Calculated properties

- C (Fd-3m), vanadium at a substitutional site, charge -1, spin 1, about Td symmetry, nucleus: C with 4 C at 1.49 to 1.56 Å, 2.57 Å from the atom with the most spin, mean of 12 alike: HSE principal ¹³C hyperfine coupling constant of smallest magnitude 16.2 MHz, middle principal component of the carbon-13 HFC tensor (ordered by magnitude) 16.3 MHz, A(¹³C) principal value (largest in magnitude) 20.4 MHz, core polarisation term of the ¹³C isotropic HFCC -0.45 MHz
- 4H-SiC, pair made of a Si-on-C antisite and an interstitial F atom, 4H polytype, charge 0, spin 1/2, on the hexagonal site of C, about Cs symmetry, nucleus: C with 4 Si at 1.86 to 1.90 Å, 3.17 Å from the atom with the most spin: HSE (remark: this charge is never the stable one) principal ¹³C hyperfine coupling constant of smallest magnitude 14.5 MHz, middle principal component of the carbon-13 HFC tensor (ordered by magnitude) 14.8 MHz, A(¹³C) principal value (largest in magnitude) 33.6 MHz, core polarisation term of the ¹³C isotropic HFCC -6.40 MHz